Calculated properties

We ran r²SCAN on orthorhombic CuYS<sub>2</sub> (space group No. 62) and found that its electron band mass is 0.93 m₀.

We ran GW (G0W0 from r2SCAN) on rhombohedral Ca<sub>2</sub>NBr (space group No. 166) and found that its theoretical band gap is 4.12 eV.

We ran r²SCAN on cubic RhTe (space group No. 225) and found that its ΔH<sub>f</sub> is -0.11 eV per atom.

We ran GGA-PBEsol on hexagonal Be<sub>2</sub>Pt<sub>3</sub>Sr (space group No. 191) and found that its line resistivity at 8 nm linewidth and 300 K (square cross-section) is 6.7 uOhm cm.

We ran r²SCAN on cubic Laves phase Os<sub>2</sub>Th and found that its theoretical band gap is 0.00 eV.

When tetragonal PaYO<sub>4</sub> (space group No. 141) is calculated with HSE, the theoretical band gap is 4.49 eV.

When rhombohedral HgHf<sub>3</sub>B<sub>4</sub> (space group No. 166) is calculated with r²SCAN, the ΔH<sub>f</sub> is -0.84 eV per atom.

When tetragonal Ru<sub>2</sub>CeP<sub>2</sub> (space group No. 139) is calculated with r²SCAN (remark: the magnetic order is undecided), the maximum local magnetic moment is 0.71 μB, the μ<sub>0M</sub> is 0.09 T, the absolute spin polarisation at the Fermi level is 30 % and the E(lowest non-FM order) − E(FM) is 1.7 meV per magnetic atom.

When orthorhombic WZn<sub>3</sub>N<sub>4</sub> (space group No. 31) is calculated with r²SCAN, the electron density-of-states effective mass is 1.38 m₀, the minimum directional electron effective mass is 1.00 m₀, the heaviest principal electron mass is 1.46 m₀, the energy separation to the next conduction band at the CBM is 0.29 eV, the density of states effective mass of holes m<sub>dh</sub> is 1.46 m₀ and the smallest principal effective mass of holes is 1.29 m₀.

When LN-type TiZnO<sub>3</sub> is calculated with r2SCAN, of the electrons alone, at long wavelengths, the refractive index (RI) is 2.350 and the double refraction is 0.145.

We ran PBEsol, of the electrons alone on montroydite (HgO) (space group Pnma) and found that its refractive index (RI) is 2.450 and its double refraction is 0.417. Experimentally, HgO (Pnma) has a refractive index of 2.37 (yellow) and a size of the birefringence of 0.28 (montroydite, at 671 nm, greatest minus least index, Li light).

We ran r²SCAN on tetragonal TiHf<sub>2</sub>LiN<sub>4</sub> (space group No. 119) and found that its net magnetization is 0.00 Bohr magnetons per atom.